First-principles data

trimethylsilylated α-cristobalite SiO2(101) (2.4 OSiMe3/nm², 2.4 OH/nm²), surface Si atom (bonded to O and 2 C, and to C of the adsorbate; 1.3 Å below the adsorbate-free surface's top heavy atom) beside reacted C2H2 (turned into C3H5 (with CH3 from the slab, on Si)), coverage 0.61 per nm² by r2SCAN on r2SCAN+rVV10 geometries (remark: one of several forms of this termination; other products may be lower) => Bader charge of Si (ground state) 2.90 e, Bader charge of Si (with the core hole, counting its charge) 2.20 e
beta-Si3N4 (0001) (clean surface), surface Si atom (bonded to 3 N, and to C of the adsorbate; 0.2 Å below the adsorbate-free surface's top heavy atom) beside intact adsorbed Pt(MeCp)Me3, coverage 0.67 per nm² by r2SCAN on r2SCAN+rVV10 geometries (remark: the surface is metastable, as it has a lower form; partly dissociated, with a bond stretched by over 18%; at best metastable, as a reacted form is lower) => Bader charge of Si (ground state) 2.99 e, Bader charge of Si (with the core hole, counting its charge) 2.64 e
(2×1)-reconstructed Si(100) surface with each dimer atom capped by one F, surface Si atom (bonded to F and 3 Si, and to N of the adsorbate; 1.2 Å below the adsorbate-free surface's top heavy atom) beside intact adsorbed ZrCp(NMe2)3, coverage 0.85 per nm² by r2SCAN on r2SCAN+rVV10 geometries (remark: at best metastable, as a reacted form is lower) => Bader charge of Si (ground state) 1.26 e, Bader charge of Si (with the core hole, counting its charge) 0.16 e
metal-insulator-metal stack (amorphous HfO2, TaN(001) electrodes, O excess of 4.8 atoms/nm²), added Si atom (bonded to 4 O at 1.60 to 1.68 Å; 3.0 Å into the amorphous HfO2 from the electrode's outer plane) at Si on Hf's site (3.0 Å into the amorphous HfO2 from the electrode's outer plane) in a stack by DFT (r2SCAN) (remark: one small model of the interface; the stack has a lower, rebuilt form; includes a wider rearrangement of the stack) => Bader charge of Si (ground state) 3.31 e, gain of electrons on the atom with a core hole (in the bands within about 1 eV of the Fermi level) 0.03
bare NiSi(010), in the setting Pnma, whose b is the shortest axis, surface Si atom (bonded to 4 Ni and Si, and to Zr of the adsorbate; 0.2 Å above the adsorbate-free surface's top heavy atom) beside intact adsorbed Zr(NEtMe)4, coverage 0.44 per nm² by r2SCAN on r2SCAN+rVV10 geometries (remark: the thin slab distorts; the surface is metastable, as it has a lower form; partly dissociated, with a bond stretched by over 18%) => Bader charge of Si (ground state) 0.00 e, Bader charge of Si (with the core hole, counting its charge) -0.68 e
o-phase Hf0.5Zr0.5O2 MIM stack (TiN(111) electrodes, O excess of 5.6 atoms nm⁻²), added Si atom (bonded to 3 N at 1.78 to 1.86 Å and 2 O at 1.83 to 1.86 Å; in the electrode's outer plane that the polarization points towards) at Si on Ti's site (in the electrode's outer plane that the polarization points towards) in a stack by DFT (r2SCAN) (remark: one small model of the interface; the oxide has a head-to-head domain wall) => Bader charge of Si (ground state) 3.12 e
4H-carborundum [P6_3mc], Be–F complex (Be_{Si}–F_{C}), 4H polytype, charge +1, on the C site with 4 Si at 1.89 Å and the Si site with 4 C at 1.89 to 1.90 Å by DFT (r2SCAN) => Bader charge of Si (mean over 2 atoms 3.5 Å from the defect's centre) 2.74 e, Bader charge of Si (mean over 2 atoms 3.8 Å from the defect's centre) 2.72 e, Bader charge of C (mean over 2 atoms 3.9 Å from the defect's centre) -2.73 e, Bader charge of C (one atom 4.0 Å from the defect's centre) -2.74 e
A-type lanthanum sesquioxide, N–Si complex (N_{O}–Si_{La}), charge +2, on the O site with 4 La at 2.37 to 2.45 Å, atom: Si with 3 O at 1.65 to 1.67 Å and 1 N at 1.77 Å, part of the defect by DFT (r2SCAN) => Bader charge of Si (ground state) 3.11 e
bare TiN(100), Si atom (bonded to 2 Cl, and to N and Ti of the surface) of intact adsorbed SiCl2, coverage 0.86 per nm² by r2SCAN on r2SCAN+rVV10 geometries => Bader charge of Si (ground state) 1.59 e, Bader charge of Si (with the core hole, counting its charge) 1.11 e, adsorbate's gain of Bader electrons with the core hole (which overstates the charge transfer) 1.06
monoclinic hafnium(IV) oxide, Si–Li complex (Si_{Hf}–Li_{i}), charge +1, atom: Si with 5 O at 1.67 to 1.84 Å and 1 Li at 2.43 Å, part of the defect by DFT (r2SCAN) => Bader charge of Si (ground state) 3.15 e
bare Ta(110) slab, Si atom (in C4H12NSi; bonded to N and 2 C, and to 3 Ta of the surface) of reacted SiMe2(NMe2)2 (split into C4H12NSi (on Ta), C2H5N (on Ta) and H (on Ta)), coverage 0.81 per nm² by r2SCAN on r2SCAN+rVV10 geometries (remark: other products may be lower) => Bader charge of Si (ground state) 1.56 e, Bader charge of Si (with the core hole, counting its charge) 0.89 e, adsorbate's gain of Bader electrons with the core hole (which overstates the charge transfer) 0.89
hydroxylated wurtzite ZnO(0001) (5.6 bridging OH/nm²), Si atom (bonded to 3 H and Si) of intact adsorbed Si2H6, coverage 0.92 per nm² by r2SCAN on r2SCAN+rVV10 geometries (remark: the slab has an unscreened polarization field; at best metastable, as a reacted form is lower; a bond of the surface opens) => Bader charge of Si (ground state) 1.49 e, Bader charge of Si (with the core hole, counting its charge) 0.85 e, adsorbate's gain of Bader electrons with the core hole (which overstates the charge transfer) 0.25
Si0.5Ge0.5(100)-2×1 with 1 ML of Cl (one on every dimer atom), surface Si atom (bonded to Ge and Si, and to 2 O of the adsorbate; 2.9 Å below the adsorbate-free surface's top heavy atom) beside reacted O3 (split into 2 × O (on Si) and O (on Ge and Si)), coverage 0.82 per nm² by r2SCAN on r2SCAN+rVV10 geometries (remark: one random arrangement of the alloy; other products may be lower) => Bader charge of Si (ground state) 1.84 e, Bader charge of Si (with the core hole, counting its charge) 1.19 e
distorted cubic TaN(100) without adsorbates, Si atom (bonded to 3 Cl, and to Ta of the surface) of intact adsorbed Si2Cl6, coverage 0.65 per nm² by r2SCAN on r2SCAN+rVV10 geometries (remark: the thin slab distorts; the surface is metastable, as it has a lower form; partly dissociated, with a bond stretched by over 18%) => Bader charge of Si (ground state) 1.48 e, Bader charge of Si (with the core hole, counting its charge) 0.79 e, adsorbate's gain of Bader electrons with the core hole (which overstates the charge transfer) 1.02
hexagonal germanium(IV) oxide, Si–Si complex (Si_{Ge}–Si_{Ge}), charge 0, atom: Si with 4 O at 1.62 to 1.63 Å, part of the defect by DFT (r2SCAN) => Bader charge of Si (ground state) 3.24 e
bare Mo(110) slab, Si atom (bonded to O and 3 C) of intact adsorbed SiMe3(OH), coverage 0.89 per nm² by r2SCAN on r2SCAN+rVV10 geometries => Bader charge of Si (ground state) 2.89 e